Task: estimate the DFT (r2SCAN) result for BaGdSb (barium gadolinium antimonide) (I4/mmm).
Answer: volumetric mass density 6.27 g/cm3, energy relative to competing phases 18 meV/atom, E_coh per atom 3.92 eV/atom and electronic density of states at the Fermi level N(E_F) 0.72 per eV per atom

Task: estimate the DFT (r2SCAN) result for Co₂Sc₂O₃S₂ (Imm2).
Answer: volumetric mass density 4.08 g/cm3, energy relative to competing phases 288 meV/atom, E_coh per atom 5.63 eV/atom and electronic density of states at the Fermi level N(E_F) 0.11 per eV per atom

Task: estimate the DFT (r2SCAN) result for Ni2Ga (P63/mmc).
Answer: volumetric mass density 9.05 g/cm3, energy relative to competing phases 32 meV/atom, E_coh per atom 4.35 eV/atom and electronic density of states at the Fermi level N(E_F) 0.39 per eV per atom

Q: What does DFT (r2SCAN) give for rock-salt manganese(II) selenide?
A: The volumetric mass density is 5.58 g/cm3, the energy relative to competing phases is 40 meV/atom and the E_coh per atom is 3.78 eV/atom.
In the lab, MnSe (Fm-3m) shows a density of 5.45 g/cm³ and a cohesive energy of 3.617 eV per atom (α, 0 K, mass spectrometry).

Q: What does DFT (r2SCAN) give for 3C-SiC (F-43m)?
A: The volumetric mass density is 3.22 g/cm3 and the E_coh per atom is 6.44 eV/atom.
In the lab, it shows a density of 3.2 g/cm³ (β, powder) and a cohesive energy of 6.34 eV per atom (β (cubic)).

Task: estimate the DFT (r2SCAN) result for Sc₂CoZn intermetallic (P4/mmm).
Answer: volumetric mass density 5.19 g/cm3, energy relative to competing phases -7 meV/atom, E_coh per atom 3.94 eV/atom and electronic density of states at the Fermi level N(E_F) 0.51 per eV per atom

Q: What does r2SCAN+rVV10 give for SmHfF7 (P21)?
A: The volumetric mass density is 5.46 g/cm3 and the energy relative to competing phases is 51 meV/atom.

Task: estimate the DFT (r2SCAN) result for LiBH₃ (C2/m).
Answer: volumetric mass density 0.95 g/cm3, energy relative to competing phases 10 meV/atom and E_coh per atom 3.33 eV/atom

Task: estimate the DFT (r2SCAN) result for YCo₂Zn₁₀ intermetallic (Fmmm).
Answer: volumetric mass density 7.57 g/cm3, energy relative to competing phases 30 meV/atom, E_coh per atom 2.37 eV/atom and electronic density of states at the Fermi level N(E_F) 0.32 per eV per atom

Q: What does DFT (r2SCAN) give for Lu₂Fe₂Cl (lutetium iron chloride) (P6₃/mmc)?
A: The volumetric mass density is 8.39 g/cm3, the energy relative to competing phases is 98 meV/atom, the E_coh per atom is 4.48 eV/atom and the electronic density of states at the Fermi level N(E_F) is 0.34 per eV per atom.

Q: What does r2SCAN+U give for Ca3CoNb2O9 (P21/c)?
A: The volumetric mass density is 4.71 g/cm3 and the energy relative to competing phases is -20 meV/atom.

Q: What does DFT (r2SCAN) give for Th4BS3 (Cmmm)?
A: The volumetric mass density is 9.16 g/cm3, the energy relative to competing phases is 3 meV/atom, the E_coh per atom is 6.51 eV/atom and the electronic density of states at the Fermi level N(E_F) is 0.53 per eV per atom.

Task: estimate the DFT (r2SCAN) result for NaCuHfSe₃ (sodium copper hafnium selenide) (Pnma).
Answer: volumetric mass density 6.27 g/cm3, energy relative to competing phases -21 meV/atom and E_coh per atom 4.40 eV/atom

Task: estimate the DFT (r2SCAN) result for Al₂SnO₄ (aluminum tin oxide) (Ama2).
Answer: volumetric mass density 3.99 g/cm3, energy relative to competing phases 82 meV/atom and E_coh per atom 5.80 eV/atom

Q: What does OFR2 give for rock-salt titanium monocarbide (Fm3̄m)?
A: The volumetric mass density is 4.94 g/cm3 and the electronic density of states at the Fermi level N(E_F) is 0.13 per eV per atom.
Measurements on TiC (Fm-3m) find a density of 4.93 g/cm³ (face-centred cubic, 298 K).

Task: estimate the DFT (r2SCAN) result for Sc₃Ni₃Ga intermetallic (Cmcm).
Answer: volumetric mass density 5.64 g/cm3, energy relative to competing phases 34 meV/atom, E_coh per atom 4.66 eV/atom and electronic density of states at the Fermi level N(E_F) 0.64 per eV per atom

Q: What does r2SCAN+rVV10 give for CaY₂Te₄ (calcium yttrium telluride) (P2/m)?
A: The volumetric mass density is 5.06 g/cm3, the energy relative to competing phases is 13 meV/atom and the E_coh per atom is 4.73 eV/atom.

Q: What does DFT (r2SCAN) give for Sc₃In₃Ga₂TaO₁₄ (P321) (no spin)?
A: The volumetric mass density is 5.83 g/cm3, the E_coh per atom is 5.63 eV/atom and the electronic density of states at the Fermi level N(E_F) is 0.044 per eV per atom.

Task: estimate the r2SCAN+U result for YFeW₂O₈ (yttrium iron tungsten oxide) (P1̄).
Answer: volumetric mass density 7.51 g/cm3 and energy relative to competing phases 5 meV/atom

Q: What does r2SCAN+rVV10 give for BaCuTeF (P4/nmm)?
A: The volumetric mass density is 6.40 g/cm3, the energy relative to competing phases is -13 meV/atom and the E_coh per atom is 4.60 eV/atom.

Q: What does DFT (r2SCAN) give for Sc₂Au intermetallic (Pnma)?
A: The volumetric mass density is 7.47 g/cm3, the energy relative to competing phases is -91 meV/atom, the E_coh per atom is 4.52 eV/atom and the electronic density of states at the Fermi level N(E_F) is 0.57 per eV per atom.

Task: estimate the DFT (r2SCAN) result for NiAs-type CuSn (P63/mmc).
Answer: volumetric mass density 8.14 g/cm3, energy relative to competing phases 11 meV/atom, E_coh per atom 3.57 eV/atom and electronic density of states at the Fermi level N(E_F) 0.31 per eV per atom

Task: estimate the DFT (r2SCAN) result for PdCr₂O₆ (palladium chromium oxide) (Pnnm).
Answer: volumetric mass density 5.52 g/cm3, energy relative to competing phases 65 meV/atom and E_coh per atom 4.66 eV/atom

Task: estimate the DFT (r2SCAN) result for Ho₅Ir₂O₁₂ (holmium iridium oxide) (C2/m).
Answer: volumetric mass density 9.43 g/cm3, energy relative to competing phases 13 meV/atom and electronic density of states at the Fermi level N(E_F) 0.24 per eV per atom